Calculated properties

Crystal; Symmetry; Theory; Result
T′-lanthanum cuprate; I4/mmm; HSE; theoretical band gap 2.23 eV
tetragonal Cu1 Ir1 Mg2; P4/mmm; r²SCAN; "colour CIELAB (L*) 83; colour CIELAB (a*) 3; colour CIELAB (b*) 8; colour CIELAB (C*) 8"